GaNaSSe in No. 156
functional: PBE
elastic constant C44: 18.32 GPa
Poisson's ratio (Hill average): 0.298
longitudinal speed of sound in a polycrystal: 4.410 km/s
transverse speed of sound in a polycrystal: 2.367 km/s
elastic Debye temperature: 286.6 K

Ga7P4As3 in No. 146, neutral native P interstitial (P_i), 42 atoms per supercell, pure elements as reference
functional: r2SCAN+D4
formation energy: 3.77 eV

orthorhombic dinickel germanide (001) surface, film thickness 10.9 Å
functional: PBE
work function: 4.49 eV

ScGe2SbTe5 in No. 156, neutral Te-site vacancy (VTe) (next to 3 Sc), supercell size: 36 atoms
functional: r2SCAN+rVV10
theoretical widest gap near the Fermi level: 0.640 eV
theoretical gap between filled and empty levels: 0.000 eV

Ti4C3N in Pm-3m, neutral C interstitial, 32-atom cell
functional: PBE
density of states within about 0.4 eV of the Fermi level: 0.259 states/eV per atom

CoMn3 in No. 221
functional: PBE
remark: doubtful
density of states within about 0.4 eV of the Fermi level: 1.455 states/eV per atom
highest zone-centre vibration of the computed cell: 214.8 cm⁻¹
energy of mixing from Mn and Co in the Fm-3m structure: -8.392 meV/atom

Co in Fm-3m, (111) surface, 10.0 Å film
functional: PET-OMat-S (machine-learned potential)
surface energy: 2.07 J/m²
experiment: Co (Fm-3m): mean surface energy 1.95 J/m² (solid-vapour, near melting point)

Ni2GeSi (010) surface in No. 11, film thickness 6.8 Å
functional: PBE
surface energy: 1.58 J/m²